Q: What does PBE give for GeSi2O6 in C222 (-0.5% uniaxial strain along [001]) (remark: doubtful)?
A: The hole eff. mass (directional harmonic avg.) is 2.843 m₀.

Task: estimate the PBEsol result for Ge3N4 in P31c (remark: doubtful).
Answer: hole eff. mass (directional harmonic avg.) 1.355 m₀

Task: estimate the PBE+D3(BJ) result for W4SeS7 in Cm.
Answer: hole eff. mass (directional harmonic avg.) 0.664 m₀

Task: estimate the PBE result for In2GeSiO7 in Cm (remark: doubtful).
Answer: hole eff. mass (directional harmonic avg.) 2.721 m₀

Q: What does r2SCAN+D3(BJ) give for ordered W0.5Mo0.5S1.75Se0.25 in Pm, #6 (biaxial ε_∥ = -0.8%, (001) plane)?
A: The hole eff. mass (directional harmonic avg.) is 0.766 m₀, the elastic strain energy is 2.298 meV atom⁻¹ and the direction-averaged in-plane stress σ_ip (positive for tension) is -2.400 GPa.

Q: What does r²SCAN give for WSe3 in P-42_1m, #113?
A: The hole eff. mass (directional harmonic avg.) is 1.079 m₀.

Task: estimate the vdW-DF-cx result for Al2S3 in Cc, #9.
Answer: hole eff. mass (directional harmonic avg.) 1.404 m₀

Q: What does PBEsol give for SnZrTi2O8 in Pmm2, #25?
A: The hole eff. mass (directional harmonic avg.) is 1.109 m₀.

Task: estimate the PBEsol result for Sc4Se3Te3 in C2.
Answer: hole eff. mass (directional harmonic avg.) 0.367 m₀

Task: estimate the PBEsol result for ordered Na0.75Li0.25Br in P-43m, #215 (remark: doubtful).
Answer: hole eff. mass (directional harmonic avg.) 1.700 m₀

Task: estimate the PBEsol result for Si2ZrO6 in Immm.
Answer: hole eff. mass (directional harmonic avg.) 1.973 m₀

Q: What does PBE give for TlF in Pm-3m, #221 (remark: doubtful)?
A: The hole eff. mass (directional harmonic avg.) is 0.283 m₀.

Q: What does AM05 give for GaAl2Sb3 in Imm2, #44 (uniaxial [010] strain of +2%, laterally clamped)?
A: The hole eff. mass (directional harmonic avg.) is 0.101 m₀.

Q: What does PBE give for ordered Zr1.5Ti0.5O3Se in Pm, #6 (P = 12 GPa)?
A: The hole eff. mass (directional harmonic avg.) is 0.541 m₀.

Q: What does r2SCAN+D4 give for ordered K1.5Na0.5TeO3 in P-3, #147 (biaxial ε_∥ = -1.2%, (0001) plane)?
A: The hole eff. mass (directional harmonic avg.) is 2.074 m₀, the elastic strain energy is 1.962 meV atom⁻¹ and the direction-averaged in-plane stress σ_ip (positive for tension) is -1.147 GPa.

Q: What does WC give for LaYSc2O6 in Pm, #6 (P = 3 GPa)?
A: The hole eff. mass (directional harmonic avg.) is 2.202 m₀.

Task: estimate the PBE+D3(BJ) result for PtSn2S6 in P-3m1.
Answer: hole eff. mass (directional harmonic avg.) 1.644 m₀

Task: estimate the revPBE+D3(BJ) result for GeF2 in Pnma, #62 (biaxial ε_∥ = +0.75%, (001) plane) (remark: doubtful).
Answer: hole eff. mass (directional harmonic avg.) 5.804 m₀

Task: estimate the PBEsol result for Si3As3N in P63/m (+1.5% biaxial strain in the (0001) plane) (remark: doubtful: the gap is so narrow that the bands may be inverted).
Answer: hole eff. mass (directional harmonic avg.) 0.318 m₀

Q: What does PBEsol give for Y2ZrO5 in Pnma, #62 (uniaxial [001] strain of +3%) (remark: doubtful)?
A: The hole eff. mass (directional harmonic avg.) is 3.930 m₀.

Task: estimate the PBEsol result for ScAgSe2 in P2_12_12_1, #19 (with the lattice vectors of LuAgSe2).
Answer: hole eff. mass (directional harmonic avg.) 0.477 m₀

Task: estimate the PBEsol result for ordered Ge0.2Si0.8 in R3m, #160.
Answer: hole eff. mass (directional harmonic avg.) 0.190 m₀

Q: What does PBE give for ordered Cd0.75Zn0.25S0.25Se0.75 in Cm, #8 (biaxial ε_∥ = +2%, (001) plane)?
A: The hole eff. mass (directional harmonic avg.) is 0.221 m₀, the elastic strain energy is 4.361 meV atom⁻¹ and the direction-averaged in-plane stress σ_ip (positive for tension) is 1.252 GPa.

Q: What does PBEsol give for YNbO4 in P-4m2?
A: The hole eff. mass (directional harmonic avg.) is 1.342 m₀.